{"compound": "clean (100) surface of TiN", "system": "N atom (bonded to 2 C and Hf) of intact adsorbed Hf(NMe2)4, areal coverage of 0.86 per square nanometer", "method": "r2SCAN ΔSCF on r2SCAN+rVV10 geometries", "remark": "its lab check passed, but had no case like this", "initial-state part of the N 1s shift (relative to the substrate's own line) [eV]": 0.02}